ordered NaSbSe0.5S1.5 [No. 12] / MS-B86bl (remark: doubtful: it includes the strain energy of another functional's geometry) / energy relative to the Pm order: -2.549 meV/atom